We ran MACE-MPA-0 (machine-learned potential) on Nb2Hf3O10 (I4/mmm, No. 139) and found that its E_f is -3.17 eV per atom.

When AlGa3P3As (P3m1, No. 156) is calculated with LDA (remark: doubtful: it includes the strain energy of another functional's geometry), the E_f is -0.42 eV per atom.

We ran revTPSS on ordered Cd0.25Zn0.75O (R3m, No. 160) (remark: doubtful: it includes the strain energy of another functional's geometry) and found that its E_f is -1.21 eV per atom.

We ran MACE-MPA-0 (machine-learned potential) on NbAl2SbO8 (Cm, No. 8) and found that its E_f is -2.54 eV per atom.

When Ni2PtMn (R-3m, No. 166) is calculated with PBEsol (remark: not the ground state), the E_f is 0.04 eV per atom.

When Mo3TaS8 (P-6m2, No. 187) is calculated with PBE+D3(BJ), the E_f is -1.05 eV per atom.

We ran PBE on BiCdS2Br (C2/m, No. 12) and found that its E_f is -0.61 eV per atom.

We ran SevenNet-l3i5 (machine-learned potential) on NaBiS2 (P4/mmm) and found that its E_f is -0.65 eV per atom.

We ran r2SCAN+D3(BJ) on WHfSe2Te2 (P-6m2) and found that its E_f is -0.55 eV per atom.

We ran PW91 on KSbO2 (R-3m, No. 166) (remark: doubtful: it includes the strain energy of another functional's geometry) and found that its E_f is -1.25 eV per atom.

We ran PBE+D4 on Al2SeS (P3m1) and found that its E_f is -0.78 eV per atom.

We ran rev-vdW-DF2 on Al5InN6 (P3m1, No. 156) and found that its E_f is -1.30 eV per atom.

When CoFeTe3O8 (C2, No. 5) is calculated with PBE+U, the E_f is -1.53 eV per atom.

We ran PBE on Zn2ScAu (Fm-3m, No. 225) and found that its E_f is -0.46 eV per atom.

When TiNbN2 (P-6m2, No. 187) is calculated with PBE, the E_f is -1.33 eV per atom.

We ran PBEsol on HgCdSSe (R3m, No. 160) (remark: doubtful: it includes the strain energy of another functional's geometry) and found that its E_f is -0.38 eV per atom.